r²SCAN predicts that NaBTeO5 (space group C2/c) has a formation energy from the elements of -1.7 eV atom⁻¹.
GGA-PBE predicts that NaIO4 (sodium periodate) (space group P-1) has an incompressibility of 6 GPa.
GGA-PBE gives MnSiN2 (manganese silicon nitride) (space group Pna21) a largest atomic magnetic moment of 3.61 μB, a volume magnetization μ_0M of 0.00 T and an energy of the lowest non-ferromagnetic order relative to the ferromagnetic state of -393 meV per magnetic atom.
r2SCAN0 gives KLiSiF6 (space group P63mc) a computed E_g^dir of 11.59 eV, a crystallographic density D_x of 2.79 g/cm3 and an E_compound − E_competing phases of 41 meV per atom.
r2SCAN+U predicts that Mn4NaO8 (space group I4/m) has a cell volume per atom of 11 Å³/atom.
r2SCAN+rVV10 predicts that AuBiSe2 (space group P-3m1) has a crystallographic density D_x of 9.56 g/cm3, an E_compound − E_competing phases of 194 meV per atom and a cohesion energy of 3.04 eV atom⁻¹.
HSE gives Fe2CoSe4 (space group I-4) a computed E_g^dir of 1.83 eV.
r2SCAN+rVV10 predicts that ZnCsAs (space group P63/mmc) has a computed bandgap energy of 0.7 eV.